Simulation summary

DFT-PBEsol predicts that delafossite CoO$_2$Pt has a formation energy of -0.94 eV/atom. DFT-PBEsol predicts that MgSe$_3$Zn$_2$ (I$\bar{4}$m2) has a hole conductivity effective mass (directional harmonic mean) of 0.301 m_e, a polycrystalline shear modulus in the Voigt-Reuss-Hill approximation of 22.67 GPa, a Young's modulus (Voigt–Reuss–Hill average) of 60.23 GPa, an elastic stiffness constant C$_{11}$ of 96.81 GPa and an elastic stiffness constant C$_{12}$ of 29.07 GPa.